HSE06 on r2SCAN geometries predicts that a Ga atom (neighbours O at 1.81, 1.84, 1.85 and 1.89 Å; nearest metal Ga at 2.92 Å; 4.47 Å from the defect) at an O vacancy (charge +1; the missing O was bonded to 1 Ga and 2 Zn; nearest metals Zn at 1.8 Å, Ga at 1.8 Å, Zn at 2.3 Å, Zn at 2.6 Å and Zn at 3.2 Å) in amorphous InGaZnO4 (remark: a learned potential made the glass; it may ionize in a larger cell; this form is never the stable one in HSE06) has a s-projected atomic spin population (PAW sphere) of 0.005 electrons, a p-orbital spin population in the atom's PAW sphere of 0.005 electrons and a d component of the site-projected spin magnetisation (PAW sphere) of 0.001 electrons.